First-principles data

NbPt in P4/mmm, Mn_Nb center, substituted fraction x = 1/16 by MACE-MPA-0 (machine-learned potential) → substitution energy 0.57 eV
ordered Ba₀.₂₅Sr₀.₇₅ZrO₃ in Pm, La_Zr center (site 1 of 2), substituted fraction x = 1/8 by HSE06 → substitution energy 5.13 eV
HgSe₂Te, Sb_Se center in a sheet, substituted fraction x = 1/24 by HSE06 → substitution energy 0.95 eV
orthorhombic perovskite HfO₃Sr in Pnma, Mg_Hf center, substituted fraction x = 1/8 by PBEsol → substitution energy 7.78 eV
ordered W₀.₅Mo₀.₅S₁.₅Se₀.₅, Sb_Se center in a sheet, substituted fraction x = 1/6 by MACE-MPA-0 (machine-learned potential) → substitution energy 1.58 eV
Ge₂NaPd₃ in Imma, Pt_Pd center (site 2 of 2), substituted fraction x = 1/18 by PBEsol → substitution energy 0.01 eV
CdCu₂S₂Se₂Sn in Fmm2, Bi_Se center, substituted fraction x = 1/8 by r²SCAN+D3(BJ) → substitution energy 1.96 eV
Ag₂GeS₃ in Cmc2₁, B_Ge center, substituted fraction x = 1/6 by PBEsol → substitution energy 0.42 eV
AlPt₉Ta₂ in P4/mmm, Ti_Ta center, substituted fraction x = 1/4 by PET-OMat-S (machine-learned potential) → substitution energy -1.01 eV
MoMnFeGa in F-43m, Sn substituting for Ga, 1 in 8 by rMS-RPBEl (remark: doubtful: it includes the strain energy of another functional's geometry) → substitution energy 1.08 eV
B₂Fe₄MnP in Fmmm, Ni_Mn center, substituted fraction x = 1/4 by PET-OMat-S (machine-learned potential) → substitution energy 0.36 eV
Cs2RbGaF6 in Fm-3m, Cl substituting for F, 1 in 18 by r2SCAN → substitution energy 2.30 eV
NbO in Pm-3m, Sc_Nb center, substituted fraction x = 1/12 by HSE06 → substitution energy -1.63 eV
Mo₂S₆Ti in Cm, vanadium substituting for Mo (site 2 of 2), substituted fraction x = 1/6 by LDA (remark: doubtful: it includes the strain energy of another functional's geometry) → substitution energy 0.05 eV
In7GaAs4Sb4 in Pm, Te substituting for As (site 4 of 4), 1 in 8 by PBEsol (remark: doubtful) → substitution energy -0.01 eV
Ge₇Sn₅ in P2, P_Ge center (site 4 of 4), substituted fraction x = 1/14 by r2SCAN → substitution energy 0.39 eV
FePd₅Sb in P4/mmm, Os_Fe center, substituted fraction x = 1/4 by MACE-MPA-0 (machine-learned potential) → substitution energy 1.71 eV
ordered CuIn₀.₅Al₀.₅S₁.₅Se₀.₅ in P1, Mn_Cu center (site 1 of 2), substituted fraction x = 1/8 by LDA (remark: doubtful: it includes the strain energy of another functional's geometry) → substitution energy 1.15 eV
Al₄LaSc₅ in P4/mmm, Y_La center, substituted fraction x = 1/4 by r2SCAN → substitution energy 0.05 eV
Ag₃Al₆Zn₂ in R-3m, Sn_Zn center, substituted fraction x = 1/8 by r²SCAN+D3(BJ)-ATM (remark: doubtful) → substitution energy 0.78 eV
NiPtTiZn in I-4m2, Hf_Ti center, substituted fraction x = 1/8 by r²SCAN+SOC (remark: doubtful: it includes the strain energy of another functional's geometry) → substitution energy 0.00 eV
Al₅As₂InSb₄ in P3m1, Si_Sb center (site 3 of 4), substituted fraction x = 1/12 by PET-OMAD-S+D3(BJ) (machine-learned potential) → substitution energy 0.87 eV
Mo₃Se₂Te₆Ti in P3m1, P_Te center (site 1 of 6), substituted fraction x = 1/18 by rVV10 → substitution energy 0.35 eV
GeS₂ in P4₂/nmc, W_Ge center, substituted fraction x = 1/8 by vdW-DF-cx → substitution energy 0.24 eV